First-principles data

| crystal | space group | method | ΔE$_{f}$ [eV/atom] |
|---|---|---|---|
| YTaIr$_{2}$Sb$_{2}$ | Pmn2$_{1}$ | r²SCAN | -0.87 |